Calculated properties

A 2D slab of ordered TiSnTe₁.₅S₀.₅Se₂ was studied in DFT-PBE (remark: doubtful: the cell and its end members may not have kept one structure), where its alloy formation energy referenced to the corresponding TiSnS₂Se₂ and TiSnTe₂Se₂ sheets equals -10.46 meV per atom.